Compound; Symmetry; Case; Method; Result
K₂S; #225; [111] axis strained uniaxially by +3%; PET-OMat-S (machine-learned potential); "strain energy per atom 1.891 meV/atom; σ_uniaxial (tensile > 0) 0.586 GPa"
Mg₃NF₃; #221; biaxially strained by +2.4% in the (111) plane; LDA; "strain energy per atom 9.473 meV/atom; mean in-plane stress σ_∥ (positive = tensile) 6.131 GPa"
c-BAs; -; biaxially strained by +2.4% in the (001) plane; PET-OMat-S (machine-learned potential); "strain energy per atom 13.26 meV/atom; mean in-plane stress σ_∥ (positive = tensile) 6.186 GPa"
HAlO₂; #31; biaxially strained by +3% in the (001) plane; MACE-MPA-0 (machine-learned potential); "strain energy per atom 14.50 meV/atom; mean in-plane stress σ_∥ (positive = tensile) 10.01 GPa"